compound & symmetry & case & method & calculated energy band gap [eV] \\
\hline
BaIr & R-3m & - & DFT-LDA & 0.00 \\
Sc4TiN5 & I4/mmm & - & optB88-vdW & 0.00 \\
KNaTeBr6 & P312 & (11-20) face, film thickness 11.0 Å & HSE & 1.85 \\
Y6Ni3PtAg6 & P-6 & - & r²SCAN & 0.00 \\